Relaxed structures from a DFT study of these cases:
- B on Si's site with added H near the interface of SiO2 on Si(001) (model 2)
- B on Si's site near the interface of SiO2 on Si(001) (model 2)

They can include metastable forms and reference structures, such as a clean host or a free molecule. Learned potentials proposed many of the starting structures, and made any amorphous part.

A periodic cell (BH6O84Si166, net moment 1 μB), relaxed in r2SCAN:
257
Lattice="12.1738 0 0 0 12.1738 0 0.0833 -0.0539 29.9199" pbc="T T T"
H 12.138 8.181 0.058
Si 9.075 6.955 0.2
Si 7.032 10.751 0.545
Si 4.114 5.247 0.66
O 7.858 7.933 0.668
Si 0.937 0.407 0.821
O 8.619 5.573 0.912
H 3.533 1.237 1.114
Si 10.062 3.006 1.087
O 3.883 6.801 1.052
Si 11.172 7.755 1.087
O 2.05 11.423 1.141
Si 4.918 1.765 1.22
Si 0.025 4.092 1.214
Si 10.914 11.641 1.266
Si 7.322 8.844 1.942
O 2.994 9.102 1.881
Si 6.149 0.056 2.216
Si 8.738 4.595 2.223
Si 1.137 2.336 2.299
Si 4.74 3.764 2.369
Si 3.55 7.651 2.408
Si 9.923 1.151 2.482
Si 12.061 6.066 2.457
Si 11.002 9.652 2.468
Si 2.519 10.565 2.453
Si 6.743 4.281 3.53
Si 5.592 8.005 3.507
Si 7.932 0.666 3.636
Si 9.037 9.191 3.621
Si 4.355 11.5 3.617
Si 2.961 3.009 3.68
Si 1.802 6.678 3.698
Si 10.277 5.461 3.815
Si 0.644 10.224 3.829
Si 11.649 1.814 3.875
Si 6.134 6.132 4.896
Si 3.68 1.169 4.977
Si 7.312 2.486 4.987
Si 9.643 7.352 5.042
Si 4.942 9.719 5.017
Si 8.496 10.998 5.017
Si 2.396 4.844 5.051
Si 0.054 12.109 5.13
Si 10.974 3.66 5.156
Si 1.229 8.431 5.168
Si 5.491 1.839 6.349
Si 4.295 5.487 6.309
Si 1.898 0.569 6.42
Si 9.113 3.041 6.426
Si 7.86 6.712 6.403
Si 11.505 7.891 6.431
Si 3.108 9.098 6.407
Si 6.708 10.367 6.404
Si 10.339 11.544 6.403
Si 0.619 4.277 6.484
Si 6.101 0.022 7.737
Si 4.887 3.669 7.718
Si 9.741 1.198 7.761
Si 1.253 2.407 7.772
Si 8.504 4.883 7.764
Si 12.145 6.094 7.819
Si 3.687 7.279 7.752
Si 7.283 8.54 7.768
Si 10.938 9.732 7.78
Si 2.487 10.926 7.777
Si 7.924 0.59 9.113
Si 11.584 1.789 9.117
Si 3.071 3.049 9.115
Si 6.693 4.263 9.127
Si 1.836 6.722 9.121
Si 5.474 7.927 9.14
Si 9.109 9.13 9.128
Si 0.62 10.339 9.112
Si 4.3 11.583 9.121
Si 10.319 5.471 9.158
Si 3.675 1.216 10.491
Si 7.303 2.403 10.462
Si 10.944 3.61 10.467
Si 2.448 4.885 10.459
Si 6.108 6.11 10.488
Si 9.723 7.327 10.495
Si 1.225 8.543 10.504
Si 4.878 9.771 10.496
Si 8.525 10.953 10.5
Si 12.191 12.142 10.505
Si 9.122 2.97 11.826
Si 0.603 4.264 11.786
Si 4.277 5.501 11.823
Si 1.857 0.574 11.86
Si 5.501 1.81 11.856
Si 7.92 6.73 11.874
Si 11.54 7.956 11.851
Si 3.044 9.202 11.857
Si 6.7 10.37 11.863
Si 10.36 11.525 11.876
Si 1.248 2.446 13.124
Si 8.516 4.825 13.123
Si 12.115 6.087 13.122
Si 3.679 7.359 13.142
Si 9.717 1.154 13.233
Si 4.927 3.673 13.168
Si 7.344 8.592 13.247
Si 6.05 -0.018 13.261
Si 10.973 9.742 13.32
Si 2.422 10.958 13.336
Si 1.777 6.783 14.366
Si 11.614 1.814 14.466
Si 3.091 3.05 14.456
Si 10.301 5.419 14.492
Si 5.496 7.962 14.542
Si 7.87 0.542 14.627
Si 6.742 4.286 14.556
Si 9.143 9.171 14.716
Si 4.267 11.538 14.713
Si 0.587 10.377 14.761
Si 2.563 5 15.608
Si 11.044 3.61 15.829
Si 3.664 1.31 15.929
Si 7.404 2.476 15.901
Si 6.368 6.208 15.879
Si 9.428 7.115 15.879
Si 12.165 0.169 16.036
Si 1.129 8.395 15.974
Si 4.857 9.645 16.088
Si 8.494 10.991 16.169
O 7.892 6.674 16.457
Si 0.733 4.494 16.988
Si 4.156 6.143 16.952
Si 5.518 2.031 17.19
Si 9.384 2.621 17.205
Si 11.497 7.275 17.16
Si 3.2 8.336 17.222
Si 10.111 0.284 17.264
Si 1.833 0.924 17.356
Si 6.726 9.986 17.544
O 12.211 5.865 17.597
H 2.223 11.951 18.216
O 5.938 0.944 18.338
O 3.69 5.532 18.41
Si 1.588 2.994 18.579
O 11.253 7.98 18.593
O 9.172 3.396 18.661
O 3.014 8.518 18.855
Si 6.01 11.649 19.021
O 9.919 10.145 19.147
O 3.038 3.409 19.276
B 3.849 4.508 19.295
O 6.208 6.97 19.44
Si 7.154 8.323 19.356
Si 10.498 11.634 19.411
O 8.736 7.886 19.506
Si 10.18 8.626 19.588
O 4.54 11.326 19.625
O 0.496 2.948 19.783
O 12.07 11.654 19.863
O 4.812 4.708 20.246
O 7.074 11.697 20.249
Si 8.941 3.2 20.257
O 7.929 1.966 20.486
Si 2.936 8.272 20.456
Si 5.331 6.224 20.621
H 6.794 9.105 20.563
O 9.658 0.027 20.682
O 2.345 12.129 20.802
O 4.024 7.15 20.934
O 1.415 7.915 20.892
Si 8.132 0.458 21.028
O 10.347 2.855 20.968
O 8.282 4.485 20.995
O 10.929 8.656 21.013
Si 3.671 11.202 20.976
Si 11.934 2.74 21.199
O 3.288 9.656 21.207
Si 0.77 12.07 21.177
Si 12.186 7.899 21.708
O 0.219 1.297 21.758
O 11.721 6.355 21.785
O 6.301 5.944 21.901
O 4.566 11.661 22.234
O 0.159 3.839 22.296
Si 7.345 4.761 22.305
O 0.65 10.958 22.315
H 7.927 0.35 22.475
O 6.616 3.372 22.739
Si 12.013 5.276 22.939
O 0.131 8.604 23.176
O 8.227 5.219 23.592
Si 12.219 10.177 23.573
O 4.966 1.549 23.733
O 1.143 5.796 23.717
Si 4.598 -0.016 23.764
O 10.705 10.711 23.8
O 10.801 5.276 23.99
Si 6.114 2.616 24.083
O 3.137 11.899 24.414
Si 9.416 4.78 24.61
O 5.701 11.389 24.645
O 9.531 3.165 24.733
O 7.32 1.823 24.837
O 8.196 10.621 24.777
O 0.955 10.475 24.89
O 3.222 5.194 25.021
O 5.583 6.339 24.954
O 6.3 8.868 24.959
Si 9.717 11.077 25.03
O 5.485 3.728 25.058
O 9.661 0.522 25.225
Si 1.642 5.407 25.188
Si 8.824 1.897 25.443
Si 6.718 10.375 25.359
Si 4.732 5.069 25.501
Si 2.377 10.978 25.496
O 0.924 3.999 25.611
Si 6.027 7.583 25.883
O 3.298 9.716 25.911
O 9.211 5.463 26.068
O 1.288 6.632 26.191
O 10.292 10.169 26.237
O 2.879 2.54 26.406
Si 1.337 2.908 26.738
O 7.367 7.236 26.718
O 0.409 1.555 26.837
O 4.839 7.895 26.936
O 2.148 11.807 26.869
H 3.426 2.025 27.003
O 8.761 2.208 27.026
O 6.666 10.527 26.991
O 4.749 5.142 27.114
Si 8.282 6.026 27.27
Si 3.722 8.988 27.304
O 12.007 8.482 27.495
Si 1.088 7.421 27.591
Si 11.121 9.853 27.575
Si 0.878 0.227 27.675
O 7.325 4.81 27.767
O 12.018 11.179 27.849
O 2.414 8.293 27.95
O 5.504 2.893 28.073
O 1.167 3.662 28.143
Si 5.788 4.488 28.147
O 5.482 0.284 28.274
O 4.414 10.041 28.336
Si 5.828 10.858 28.368
O 9.328 0.134 28.486
Si 8.892 1.695 28.537
O 9.157 6.608 28.51
O 0.91 6.255 28.719
O 10.009 9.768 28.776
Si 5.886 1.659 29.049
O 1.268 0.736 29.166
O 7.482 1.742 29.322
Si 1.316 4.768 29.29
O 9.882 2.641 29.396
O 5.496 5.107 29.605
Si 9.403 11.084 29.588
O 2.88 4.725 29.759

A periodic cell (BH6O84Si166, net moment 1 μB), relaxed in r2SCAN:
257
Lattice="12.1738 0 0 0 12.1738 0 0.0833 -0.0539 29.9199" pbc="T T T"
H 12.132 8.197 0.05
Si 9.067 6.95 0.186
Si 7.029 10.752 0.543
Si 4.117 5.264 0.659
O 7.858 7.937 0.656
Si 0.943 0.414 0.813
O 8.613 5.577 0.915
H 3.538 1.242 1.125
Si 10.063 3.014 1.085
O 3.899 6.818 1.055
Si 11.167 7.761 1.075
O 2.056 11.432 1.141
Si 4.925 1.77 1.216
Si 0.025 4.1 1.217
Si 10.916 11.65 1.253
Si 7.328 8.846 1.937
O 3.004 9.113 1.883
Si 6.157 0.063 2.214
Si 8.743 4.602 2.227
Si 1.143 2.343 2.293
Si 4.75 3.773 2.361
Si 3.558 7.663 2.411
Si 9.931 1.157 2.48
Si 12.063 6.079 2.453
Si 11.003 9.66 2.457
Si 2.525 10.575 2.453
Si 6.75 4.287 3.532
Si 5.601 8.013 3.51
Si 7.941 0.671 3.636
Si 9.044 9.197 3.618
Si 4.364 11.509 3.617
Si 2.97 3.019 3.674
Si 1.808 6.688 3.695
Si 10.285 5.472 3.815
Si 0.647 10.231 3.823
Si 11.658 1.822 3.872
Si 6.145 6.139 4.898
Si 3.691 1.179 4.975
Si 7.322 2.491 4.988
Si 2.406 4.853 5.046
Si 9.655 7.362 5.044
Si 4.954 9.728 5.02
Si 8.506 11.004 5.017
Si 0.062 12.116 5.127
Si 10.986 3.67 5.153
Si 1.238 8.441 5.165
Si 4.305 5.494 6.309
Si 1.908 0.576 6.418
Si 5.502 1.845 6.35
Si 9.127 3.05 6.423
Si 7.873 6.719 6.406
Si 11.518 7.901 6.433
Si 3.117 9.107 6.407
Si 6.721 10.373 6.409
Si 10.35 11.552 6.404
Si 0.632 4.285 6.482
Si 6.112 0.028 7.741
Si 4.9 3.675 7.717
Si 9.756 1.209 7.76
Si 1.267 2.415 7.77
Si 8.52 4.889 7.766
Si 12.161 6.103 7.819
Si 3.7 7.286 7.751
Si 7.3 8.545 7.774
Si 10.956 9.742 7.785
Si 2.499 10.935 7.779
Si 7.938 0.603 9.111
Si 11.601 1.796 9.118
Si 3.086 3.054 9.116
Si 6.707 4.269 9.127
Si 1.852 6.729 9.125
Si 5.486 7.932 9.141
Si 9.13 9.134 9.134
Si 0.636 10.351 9.123
Si 4.311 11.586 9.127
Si 10.338 5.476 9.158
Si 0.036 -0.016 10.518
Si 3.688 1.223 10.495
Si 7.312 2.412 10.466
Si 10.966 3.615 10.47
Si 2.465 4.89 10.462
Si 6.124 6.115 10.487
Si 9.75 7.329 10.501
Si 1.246 8.551 10.51
Si 4.891 9.773 10.5
Si 8.547 10.967 10.492
Si 9.139 2.977 11.821
Si 0.625 4.265 11.793
Si 4.295 5.502 11.825
Si 6.722 10.389 11.847
Si 1.879 0.589 11.88
Si 5.508 1.819 11.865
Si 7.938 6.741 11.869
Si 11.572 7.95 11.863
Si 3.062 9.2 11.874
Si 10.374 11.533 11.881
Si 8.538 4.834 13.113
Si 12.16 6.082 13.142
Si 9.724 1.163 13.236
Si 1.275 2.463 13.152
Si 4.93 3.679 13.184
Si 3.706 7.351 13.155
Si 7.379 8.62 13.225
Si 6.061 -0.015 13.258
Si 10.997 9.744 13.316
Si 2.447 10.964 13.349
Si 1.834 6.742 14.413
Si 11.626 1.813 14.464
Si 3.111 3.064 14.514
Si 6.767 4.283 14.541
Si 10.321 5.428 14.482
Si 5.532 7.991 14.518
Si 7.871 0.552 14.629
Si 9.167 9.184 14.709
Si 4.292 11.541 14.729
Si 0.609 10.365 14.76
Si 2.608 4.993 15.744
Si 11.036 3.612 15.814
Si 6.42 6.238 15.804
Si 7.387 2.475 15.91
Si 9.459 7.128 15.87
Si 12.16 0.15 16.024
Si 3.676 1.296 15.959
Si 1.163 8.377 15.97
Si 4.879 9.635 16.095
Si 8.504 10.998 16.164
O 7.923 6.678 16.438
Si 4.284 6.194 16.904
Si 0.694 4.481 17.009
Si 9.382 2.619 17.188
Si 11.523 7.282 17.152
Si 3.222 8.313 17.235
Si 10.115 0.285 17.262
Si 1.815 0.889 17.344
Si 5.522 2.025 17.25
Si 6.755 9.975 17.538
O 12.188 5.858 17.622
O 5.191 3.367 18.13
H 2.201 11.921 18.214
O 5.979 0.887 18.315
Si 1.56 2.958 18.555
O 9.178 3.396 18.644
O 11.312 8.042 18.564
O 2.981 8.571 18.847
B 4.301 3.89 19.027
Si 6.027 11.612 19.026
O 3.016 3.44 19.13
O 9.909 10.152 19.153
Si 7.215 8.34 19.328
O 6.236 7.024 19.41
O 8.787 7.855 19.438
Si 10.5 11.638 19.412
Si 10.208 8.63 19.561
O 4.547 11.325 19.629
O 0.545 2.913 19.821
O 4.748 4.846 19.886
O 12.072 11.653 19.862
Si 8.944 3.189 20.235
O 7.079 11.679 20.265
Si 2.922 8.293 20.443
O 7.932 1.953 20.458
Si 5.297 6.228 20.492
H 6.914 9.121 20.55
O 9.664 0.027 20.687
O 2.345 12.132 20.807
O 10.354 2.844 20.94
O 4.012 7.156 20.86
O 1.409 7.929 20.89
Si 8.136 0.453 21.027
O 8.272 4.463 20.978
O 10.926 8.644 21
Si 3.675 11.204 20.979
Si 11.935 2.72 21.211
O 3.291 9.659 21.216
Si 0.768 12.059 21.182
Si 12.18 7.889 21.699
O 0.204 1.275 21.782
O 6.193 5.834 21.801
O 11.73 6.339 21.755
O 4.568 11.67 22.235
O 0.133 3.821 22.317
Si 7.294 4.725 22.257
O 0.653 10.93 22.304
H 7.931 0.37 22.475
O 6.593 3.325 22.71
Si 11.98 5.27 22.928
O 0.106 8.585 23.172
O 8.149 5.221 23.552
Si 12.208 10.16 23.564
O 4.929 1.55 23.749
O 1.092 5.795 23.732
Si 4.579 -0.02 23.771
O 10.697 10.711 23.784
O 10.734 5.296 23.937
Si 6.09 2.607 24.078
O 3.114 11.877 24.401
Si 9.354 4.789 24.561
O 9.483 3.174 24.676
O 5.689 11.396 24.653
O 8.189 10.629 24.767
O 7.29 1.823 24.852
O 5.571 6.36 24.938
O 0.942 10.448 24.882
O 5.472 3.75 25.026
O 3.205 5.205 24.988
O 6.294 8.878 24.957
Si 9.711 11.087 25.012
O 9.649 0.534 25.194
Si 1.625 5.405 25.189
Si 8.811 1.907 25.42
Si 6.714 10.384 25.358
Si 4.717 5.091 25.467
Si 2.364 10.953 25.487
O 0.939 3.986 25.619
Si 6.016 7.595 25.88
O 3.297 9.694 25.89
O 9.164 5.459 26.029
O 1.283 6.629 26.199
O 10.29 10.19 26.226
O 2.903 2.462 26.507
O 7.351 7.237 26.718
O 0.44 1.559 26.822
Si 1.371 2.91 26.76
O 4.832 7.892 26.94
O 2.134 11.752 26.87
O 8.795 2.232 27.002
O 6.673 10.526 26.99
H 3.613 2.615 27.14
O 4.711 5.138 27.085
Si 8.257 6.014 27.251
Si 3.716 8.991 27.297
O 12.003 8.504 27.489
Si 1.079 7.434 27.591
Si 11.116 9.877 27.568
Si 0.894 0.231 27.668
O 7.29 4.795 27.732
O 2.408 8.301 27.949
O 11.996 11.211 27.853
O 5.412 2.905 28.062
Si 5.754 4.498 28.125
O 1.177 3.683 28.15
O 5.498 0.286 28.266
O 4.412 10.049 28.322
Si 5.829 10.86 28.363
O 9.284 0.156 28.49
Si 8.881 1.726 28.52
O 9.136 6.579 28.498
O 0.897 6.273 28.725
O 9.995 9.787 28.762
Si 5.86 1.672 29.031
O 1.28 0.74 29.16
O 7.455 1.83 29.268
Si 1.309 4.79 29.298
O 9.876 2.652 29.394
O 5.484 5.126 29.581
Si 9.391 11.1 29.582
O 2.876 4.751 29.765

A periodic cell (BH6O84Si166, charge +1), relaxed in r2SCAN:
257
Lattice="12.1738 0 0 0 12.1738 0 0.0833 -0.0539 29.9199" pbc="T T T"
H 12.136 8.188 0.055
Si 9.075 6.955 0.202
Si 7.031 10.752 0.533
Si 4.113 5.254 0.662
O 7.858 7.938 0.659
Si 0.938 0.413 0.813
O 8.612 5.581 0.925
H 3.529 1.237 1.123
Si 10.067 3.014 1.091
O 3.871 6.805 1.055
Si 11.172 7.761 1.084
O 2.049 11.428 1.14
Si 4.915 1.766 1.217
Si 0.03 4.102 1.214
Si 10.914 11.649 1.256
Si 7.321 8.848 1.932
O 2.992 9.106 1.884
Si 6.152 0.058 2.206
Si 8.739 4.597 2.227
Si 1.139 2.34 2.293
Si 4.742 3.765 2.366
Si 3.546 7.655 2.409
Si 2.518 10.57 2.45
Si 9.927 1.155 2.481
Si 12.06 6.074 2.458
Si 10.999 9.659 2.46
Si 6.743 4.28 3.529
Si 5.593 8.006 3.502
Si 7.933 0.667 3.63
Si 9.037 9.193 3.614
Si 4.359 11.503 3.609
Si 2.962 3.011 3.675
Si 1.801 6.68 3.699
Si 10.279 5.465 3.816
Si 0.641 10.226 3.823
Si 11.653 1.818 3.871
Si 6.134 6.133 4.893
Si 3.684 1.169 4.97
Si 7.314 2.485 4.983
Si 2.398 4.844 5.047
Si 9.643 7.356 5.038
Si 4.942 9.72 5.011
Si 8.495 10.998 5.01
Si 0.055 12.111 5.123
Si 10.977 3.662 5.153
Si 1.227 8.434 5.164
Si 5.494 1.836 6.344
Si 4.297 5.486 6.305
Si 1.901 0.566 6.411
Si 9.116 3.041 6.419
Si 7.861 6.711 6.4
Si 11.504 7.891 6.426
Si 3.107 9.098 6.402
Si 6.709 10.365 6.398
Si 10.34 11.544 6.394
Si 0.623 4.276 6.481
Si 6.103 0.018 7.731
Si 4.889 3.664 7.712
Si 3.688 7.277 7.745
Si 9.745 1.198 7.751
Si 1.258 2.401 7.762
Si 8.505 4.881 7.759
Si 12.147 6.094 7.813
Si 7.284 8.54 7.764
Si 10.94 9.733 7.772
Si 2.485 10.925 7.772
Si 7.93 0.588 9.103
Si 11.591 1.782 9.107
Si 3.074 3.041 9.107
Si 6.695 4.256 9.122
Si 1.837 6.721 9.116
Si 5.474 7.923 9.133
Si 9.113 9.13 9.121
Si 0.617 10.338 9.109
Si 4.3 11.576 9.112
Si 10.322 5.468 9.15
Si 2.448 4.877 10.446
Si 3.67 1.204 10.483
Si 7.303 2.393 10.456
Si 10.953 3.601 10.452
Si 6.113 6.106 10.478
Si 9.732 7.328 10.483
Si 1.224 8.542 10.5
Si 4.88 9.768 10.488
Si 8.537 10.957 10.492
Si 12.187 12.139 10.507
Si 5.494 1.792 11.847
Si 9.132 2.958 11.807
Si 0.605 4.258 11.775
Si 4.275 5.496 11.806
Si 6.71 10.37 11.842
Si 1.857 0.563 11.861
Si 7.929 6.733 11.856
Si 11.544 7.95 11.851
Si 3.049 9.193 11.853
Si 10.363 11.513 11.89
Si 1.236 2.435 13.114
Si 4.916 3.658 13.143
Si 8.548 4.822 13.086
Si 12.126 6.079 13.115
Si 3.681 7.347 13.132
Si 9.719 1.155 13.239
Si 7.365 8.603 13.222
Si 10.989 9.73 13.335
Si 2.409 10.941 13.341
Si 6.038 12.136 13.257
Si 3.074 3.063 14.44
Si 1.783 6.775 14.367
Si 11.617 1.801 14.479
Si 6.752 4.299 14.481
Si 10.314 5.413 14.483
Si 5.515 7.968 14.493
Si 7.856 0.507 14.63
Si 9.149 9.165 14.714
Si 4.272 11.47 14.722
Si 0.605 10.342 14.796
Si 2.559 5.005 15.621
Si 11.056 3.609 15.832
Si 6.408 6.222 15.78
Si 3.566 1.275 15.888
Si 7.481 2.54 15.854
Si 9.446 7.108 15.868
Si 12.156 0.144 16.045
Si 1.161 8.348 16.018
Si 4.846 9.557 16.118
Si 8.481 10.966 16.193
O 7.907 6.657 16.428
Si 5.622 1.69 16.881
Si 4.303 5.973 16.909
Si 0.73 4.49 17.016
Si 9.424 2.609 17.236
Si 11.493 7.262 17.18
Si 10.104 0.258 17.282
Si 3.237 8.175 17.295
Si 1.8 0.9 17.403
O 12.198 5.851 17.636
Si 6.71 9.918 17.571
O 4.354 4.835 18.094
O 5.99 0.861 18.198
H 2.22 11.909 18.221
Si 1.538 2.978 18.626
O 11.212 7.982 18.599
O 9.166 3.394 18.671
O 3.037 8.437 18.907
Si 5.986 11.598 19.018
O 9.863 10.132 19.181
B 3.921 4.38 19.301
O 2.934 3.435 19.383
Si 7.123 8.291 19.407
Si 10.461 11.616 19.437
O 6.133 6.97 19.513
O 8.704 7.851 19.533
Si 10.142 8.609 19.611
O 4.489 11.44 19.605
O 0.389 2.877 19.768
O 12.031 11.642 19.888
O 7.037 11.713 20.239
Si 8.893 3.217 20.268
O 4.541 4.862 20.408
O 7.875 1.979 20.459
Si 2.908 8.338 20.524
H 6.788 9.107 20.599
O 9.613 0.047 20.68
Si 5.256 6.292 20.743
O 2.291 0.058 20.796
O 1.389 7.958 20.924
Si 8.088 0.479 21.028
O 10.278 2.879 21.018
O 8.211 4.503 20.976
O 10.896 8.649 21.03
Si 3.622 11.311 20.969
O 4.027 7.298 21.087
Si 11.868 2.732 21.22
O 3.216 9.772 21.174
Si 0.725 12.086 21.201
Si 12.157 7.909 21.736
O 0.125 1.287 21.793
O 11.717 6.359 21.794
O 6.266 5.951 21.964
O 4.535 11.749 22.213
O 0.153 3.846 22.272
Si 7.33 4.772 22.33
O 0.669 10.952 22.319
H 7.873 0.378 22.471
O 6.614 3.378 22.763
Si 12.021 5.276 22.944
O 0.098 8.612 23.198
O 8.249 5.233 23.581
Si 12.219 10.189 23.587
O 1.158 5.787 23.711
Si 4.584 0.011 23.769
O 4.952 1.576 23.766
O 10.713 10.749 23.794
O 10.819 5.271 24.002
Si 6.114 2.626 24.115
O 3.128 11.902 24.413
Si 9.426 4.781 24.612
O 5.704 11.387 24.597
O 9.526 3.166 24.713
O 8.203 10.647 24.757
O 7.32 1.823 24.854
O 6.325 8.878 24.945
O 0.963 10.469 24.895
O 3.245 5.219 25.006
O 5.618 6.353 24.959
Si 9.723 11.094 25.03
O 5.502 3.748 25.088
O 9.669 0.535 25.239
Si 1.661 5.404 25.185
Si 6.724 10.393 25.336
Si 8.831 1.907 25.45
Si 4.749 5.101 25.503
Si 2.388 10.967 25.5
O 0.981 3.978 25.6
Si 6.058 7.603 25.883
O 3.326 9.705 25.881
O 9.214 5.454 26.07
O 1.288 6.622 26.19
O 10.298 10.17 26.223
O 2.926 2.459 26.541
O 7.397 7.253 26.717
O 0.461 1.556 26.809
Si 1.389 2.91 26.758
O 4.87 7.909 26.936
O 2.157 11.751 26.89
O 8.78 2.24 27.027
O 6.666 10.549 26.966
O 4.73 5.163 27.119
H 3.631 2.642 27.171
Si 8.289 6.027 27.27
Si 3.74 8.995 27.288
O 12.024 8.503 27.491
Si 1.098 7.432 27.583
Si 11.13 9.872 27.567
Si 0.904 0.232 27.667
O 7.311 4.819 27.755
O 12.002 11.213 27.84
O 2.432 8.295 27.928
O 5.441 2.921 28.076
O 1.157 3.692 28.138
Si 5.777 4.514 28.15
O 5.506 0.299 28.263
O 4.421 10.057 28.319
Si 5.834 10.872 28.349
O 9.287 0.153 28.492
Si 8.882 1.722 28.538
O 9.164 6.592 28.516
O 0.922 6.279 28.727
O 10.01 9.785 28.763
Si 5.869 1.679 29.039
O 1.271 0.746 29.163
O 7.462 1.82 29.3
Si 1.318 4.789 29.291
O 9.885 2.648 29.403
O 5.5 5.129 29.611
Si 9.397 11.095 29.58
O 2.887 4.726 29.75
